* perovskite yttrium chromite, (121)-oriented surface: DFT-r2SCAN E_ads of intact CH4 with the calculation's own functional -0.20 eV